| Crystal | Symmetry | Method | Remark | Result | expt. |
|---|---|---|---|---|---|
| diyttrium carbide (Y2C) | P-3m1, trigonal | HISS | doubtful: it includes the strain energy of another functional's geometry | energy relative to the R-3m structure 46.04 meV/atom | - |
| strontium metaphosphate (SrP2O6) | P-31m, trigonal | r2SCAN | - | lowest optical phonon at the zone centre (negative if imaginary) 134.2 cm⁻¹; mean electronic relative permittivity 2.987; long-wavelength refractive index (mean over directions) 1.728; birefringence (extraordinary less ordinary index) -0.052 | SrP2O6 (amorphous): refractive index 1.5614 (at 546 nm) |
| AlLaMgMn2 | I-4m2, tetragonal | PBEsol | - | bulk modulus 77 GPa | - |
| Mo2TaW | Cmmm, orthorhombic | HISS | - | volume 16.0 Å³ per atom | - |